Simulation summary

r2SCAN predicts that AuLaSn in P63/mmc has a density of 9.35 g/cm3, a formation energy ΔEcp relative to the most competing phases of 18 meV atom⁻¹, a cohesive energy (E_coh) of 4.48 eV/atom and a DOS at the Fermi level of 0.23 per eV per atom. PBE gives copper(I) orthovanadate in I-42m a density of 5.34 g/cm3, a formation energy ΔEcp relative to the most competing phases of 57 meV atom⁻¹ and a cohesive energy (E_coh) of 4.73 eV/atom. vdW-DF-cx predicts that Tl3TaSe4 in I-43m has a density of 7.69 g/cm3 and a formation energy ΔEcp relative to the most competing phases of -20 meV atom⁻¹. PBE predicts that LaZn2 in Imma has a density of 6.63 g/cm3, a cohesive energy (E_coh) of 2.52 eV/atom and a DOS at the Fermi level of 0.94 per eV per atom. r2SCAN gives CaCo2Ge2 in I4/mmm a density of 6.32 g/cm3, a cohesive energy (E_coh) of 4.26 eV/atom and a DOS at the Fermi level of 0.33 per eV per atom. r2SCAN gives FeOsSiTi in F-43m a density of 10.66 g/cm3, a formation energy ΔEcp relative to the most competing phases of 37 meV atom⁻¹ and a cohesive energy (E_coh) of 6.13 eV/atom. r2SCAN gives AcAgAs2 in P4/nmm a density of 8.26 g/cm3, a cohesive energy (E_coh) of 3.91 eV/atom and a DOS at the Fermi level of 0.222 per eV per atom. r2SCAN predicts that barium hexafluoroplumbate(IV) in R-3m has a density of 6.00 g/cm3, a formation energy ΔEcp relative to the most competing phases of 12 meV atom⁻¹ and a cohesive energy (E_coh) of 4.22 eV/atom. r2SCAN+rVV10 gives Cl2Cu2HfS2 in P-3m1 a density of 5.25 g/cm3, a formation energy ΔEcp relative to the most competing phases of 101 meV atom⁻¹ and a cohesive energy (E_coh) of 4.55 eV/atom. r2SCAN+rVV10 gives PbBi2O4Br2 in C2/c a density of 8.34 g/cm3, a formation energy ΔEcp relative to the most competing phases of 121 meV atom⁻¹ and a cohesive energy (E_coh) of 3.59 eV/atom. r2SCAN gives HgPd in Pnma a density of 13.87 g/cm3, a formation energy ΔEcp relative to the most competing phases of 42 meV atom⁻¹, a cohesive energy (E_coh) of 2.46 eV/atom and a DOS at the Fermi level of 0.29 per eV per atom. In the lab, HgPd (potarite, P4/mmm) shows a density of 14.88 g/cm³. r2SCAN gives rubidium tantalate in C2/m a density of 6.13 g/cm3, a formation energy ΔEcp relative to the most competing phases of 79 meV atom⁻¹ and a cohesive energy (E_coh) of 6.22 eV/atom. r2SCAN gives AgCl7Ta in P-1 a density of 3.42 g/cm3, a formation energy ΔEcp relative to the most competing phases of 10 meV atom⁻¹ and a cohesive energy (E_coh) of 3.44 eV/atom. PBE gives AsCaHZn in P3m1 a density of 4.35 g/cm3, a formation energy ΔEcp relative to the most competing phases of -23 meV atom⁻¹ and a cohesive energy (E_coh) of 2.71 eV/atom. r2SCAN gives Hf3NiSi3 in C2/m a density of 10.13 g/cm3, a formation energy ΔEcp relative to the most competing phases of -3 meV atom⁻¹, a cohesive energy (E_coh) of 6.28 eV/atom and a DOS at the Fermi level of 0.37 per eV per atom. r2SCAN+rVV10 gives Cl6OsRb in R-3 a density of 3.92 g/cm3, a formation energy ΔEcp relative to the most competing phases of 11 meV atom⁻¹ and a cohesive energy (E_coh) of 3.32 eV/atom.